Calculations on an O atom (bonded to 2 In and 2 Ga at 1.88 to 2.31 Å) in a-InGaO (In:Ga = 1:5) (defect-free, quenched sample 7) with r²SCAN (remark: such values missed their lab check; a learned potential made the glass) yield an electric quadrupole coupling constant C_Q of the O-17 nucleus of -2.13 MHz and an asymmetry parameter of the nuclear quadrupole interaction of 0.60.